{"compound": "MgSn3C4N8", "space_group": "R-3m", "method": "r²SCAN", "V/N [Å³/atom]": 14.7}